Computed values

r2SCAN+rVV10 predicts that Pm-3m RuAl(100) on Fm-3m NaBr(100) has a minimum distance across the interface d_min of 2.89 Å and a dipole potential step across the interface of 1.71 eV.